First-principles data

According to one-shot HSE06 on r2SCAN+rVV10 orbitals and geometries, a freestanding Hf0.5Zr0.5O2 membrane with (110) faces and 10 cation layers, derived from the polar oIII polymorph (Pca2_1) (polarization along the c axis, alternating Hf/Zr layers, bare surfaces) (remark: not checked against measurements; the k-mesh can miss a band edge) has an E_vac − E_CBM(bulk) averaged over both faces of 1.08 eV.

According to r2SCAN+rVV10//rev-vdW-DF2, CN(ads) on IrSi(011) (b < a < c setting) with outermost Si layer (remark: the same calculation in rev-vdW-DF2 missed its lab check) has an energy of formation from CH4(g), NH3(g) and H2(g) of 2.66 eV.

According to DFT-r2SCAN, an O atom (bonded to 1 In and 3 Zn; 3.76 Å from the defect) at an O vacancy (charge 0; the missing O was bonded to 2 In and 2 Zn; nearest metals In at 1.6 Å, Zn at 1.8 Å, Zn at 2.1 Å, In at 2.3 Å and Ga at 3.7 Å) in amorphous In-Ga-Zn oxide (In:Ga:Zn = 5:1:6) (remark: such values missed their lab check; a learned potential made the glass; the sign means little, as η is near 1) has a ¹⁷O quadrupole coupling C_Q (eQV_zz/h) of 1.91 MHz and an EFG tensor asymmetry of 0.90.

At the scalar-relativistic r2SCAN level, the Na + S system (two neutral atoms in free space) (lowest-lying state found, central collision (b = 0), energy in the centre-of-mass frame) (remark: not checked against measurements) shows a turning-point distance for a collision energy of 1000 eV of 0.3726 Å and a turning-point distance for a collision energy of 3000 eV of 0.2286 Å.

According to transition-state theory on r2SCAN+rVV10, the reaction O-H* + Ru(PhEt)(Et-chd) → O-Ru(Et-chd)(PhEt·H)* (Ru(PhEt)(Et-chd) = (1-ethyl-1,4-cyclohexadiene)(ethylbenzene)ruthenium) on amorphous SiO2 surface with an OH density of 4.1 nm⁻² (in-plane cell area 1.45 nm², pressure of the gas 10 Pa) (remark: this method missed its lab check on sticking probabilities; a lower path may exist; an approximate top, which may be no true saddle; one patch of a glass that a learned potential made; the adsorbed and transition states count from slightly different forms of the surface; the slab has a lower form; with estimated vibrations) has a log10 of the frequency factor for reaction of the adsorbed molecule in s⁻¹ at 250 °C of 12.7 and a log k (base 10, k in s⁻¹) for the surface reaction from the adsorbed state at 250 °C of 0.5.

At the LAK + Boltzmann transport with a constant relaxation time level, YNiP [P63/mmc, #194] (crystal structure from r2SCAN) (remark: the same calculation in r2SCAN missed its lab check on Hall coefficients for a constant mean free path) shows an initial slope dρ_H/dB of the ordinary Hall resistivity for B ∥ a at 295 K (negative if electron-like) of -1.44 ×10⁻¹⁰ m³/C, a weak-field ordinary Hall constant at 295 K for a c-axis field (positive if hole-like) of 8.34 ×10⁻¹⁰ m³/C and a direction-averaged initial slope dρ_H/dB of the ordinary Hall resistivity at 295 K (negative if electron-like) of 1.82 ×10⁻¹⁰ m³/C.

According to r2SCAN+rVV10, perovskite-type CaTiO3 in which magnesium replaces 1 of the titanium atoms and lanthanum replaces 2 of the calcium atoms in 8 formula units (lowest in energy of the arrangements tried, cell shape and volume relaxed, space group P1) (remark: not checked against measurements) has an ECoN(La) of 8.3, a maximum displacement d_max of La from its ideal site of 0.17 Å, an average Ti bond length of 1.949 Å, a d_min of Ti bonds of 1.845 Å, an ECoN(Ti) of 5.8 and a maximum displacement d_max of Ti from its ideal site of 0.12 Å.

According to DFT-HSE06, B on Si's site next to a vacancy of Si in zinc-blende SiGe [F-43m] (an ordered alloy, in its lowest form at each charge) (remark: not checked against measurements) has a P_min (q = 0), lowest principal value of the elastic dipole tensor P_ij (P > 0 for expansion) of -19.6 eV, a second-largest principal component of the elastic dipole tensor for charge state 0 (positive if the defect expands the lattice) of -11.1 eV and an elastic dipole tensor, max. principal value (q = 0, > 0 for expansion) of -8.2 eV.

According to ωB97X-D3(BJ), gaseous styrene has a Hirshfeld group charge of CH2 of 0.00 e, a lowest CH Hirshfeld group charge of 0.00 e, a highest net charge on an individual CH group from Hirshfeld population analysis of 0.01 e and a Hirshfeld atomic charge of the C with no bonds to H of -0.01 e.

According to DFT-HSE06, a Mn dopant on a Si site in β-silicon nitride (remark: this method missed its lab check on levels) has an emission linewidth at 300 K for hole capture by the -2 charge state of 0.69 eV.

According to LAK on r2SCAN geometries, a Ga atom (bonded to 5 O; 3.71 Å from the defect) at an O vacancy holding one H (charge +1; as H on metal; the missing O was bonded to 1 In and 2 Ga; nearest metals Ga at 1.9 Å, In at 2.5 Å, Ga at 2.9 Å, Ga at 2.9 Å and Ga at 3.3 Å) in amorphous In-Ga-Zn oxide (In:Ga:Zn = 1:4:1) (remark: such values missed their lab check; a learned potential made the glass; the sign means little, as η is near 1) has a ⁷¹Ga C_Q of 13.8 MHz.

At the HISS level, the oxygen vacancy after NH addition in the near-interface region of an all-amorphous SiO2-on-InGaZnO4 stack (model #2) (within non-crystalline InGaZnO4, 1.3 Å from interface no. 2) (remark: one site in one model; a lower structure may be missing; includes a wider rearrangement of the stack; an unsure charge correction; not checked against measurements) shows a NH binding energy referenced to the isolated radical (Fermi level at the center of the amorphous InGaZnO4 bandgap, positive if favorable) of 1.81 eV.